DFT results

## (1 1 1) orthorhombic LiBa₂Cu₃O₆ surface (Fmmm, no. 69), terminated by O over LiCu₂O₃, from the bulk band edges
HSE results
E_vac − E_VBM: 5.76 eV